Simulation summary

C3H7MnNO6 in Pna21
functional: r²SCAN+U+rVV10
electron effective mass along b: 6.0 m_e
c-axis electron effective mass: 6.9 m_e
effective electron mass in the a direction: 8.7 m_e

Ca-La-Pt compound CaLaPt2 in Fm-3m
functional: r²SCAN
Ca–Pt nearest-neighbor distance: 3.09 Å
La–Pt nearest-neighbor distance: 3.09 Å